DFT results

Task: estimate the rev-vdW-DF2 result for an ordered monolayer of the alkyne C10H18 (R-C≡CH → RCC* + ½ H2, R = octyl) on unmodified copper (100) (5.26 molecules per nm², 2 per cell) (remark: this kind of calculation missed its lab check; such changes were mostly too negative).
Answer: coating-induced work function change -1.99 eV